Formula; Space group; Case; Functional; Remark; Theoretical band gap [eV]; expt.
orthorhombic ZrTaTi₂Si₄; Pmmm; 4 GPa; DFT (PBEsol); -; 0.00; -
KLiHI; P4mm; +3% biaxial strain in the (100) plane; GW (G₀W₀@PBE); -; 5.48; -
tetragonal Pt₂GeSi₂; I4/mmm; -; DFT (PBE); -; 0.00; -
monoclinic GeSb₂SeTe₃; Cm; biaxially strained by -2% in the (010) plane; SCAN; doubtful: the gap is so narrow that the bands may be crossed or inverted; 0.03; -
diamond cubic Si; Fd-3m; -; HSE06@PBE; -; 1.17; band gap = 1.12 eV (diamond structure)
Ta2CS; R-3m; -; DFT (PBEsol); -; 0.00; -
monoclinic ordered Sn₀.₂₅Ge₀.₂₅Si₀.₅O₂; C2; ε_[100] = +1.6%, uniaxial; HSE06@PBE; -; 5.34; -
NbW2Mo3; C2/m; -; DFT (PBEsol); -; 0.00; -
monoclinic GePb₃; P2/m; -; DFT-LDA; -; 0.00; -
orthorhombic ordered MoSe₀.₅Te₁.₅; Imm2; -; r2SCAN+rVV10; -; 0.84; -
monoclinic HfSi₃O₈; P2/m; -; DFT (PBE); -; 1.82; -
rhombohedral YAlO₃; R3; -; DFT (PBEsol); -; 4.04; -